Simulation summary

| compound | space group | case | functional | net spin moment [μB per atom] |
|---|---|---|---|---|
| CsRb2RhO4 | I-4m2 | -3% uniaxial strain along [001] | PBEsol | 0.25 |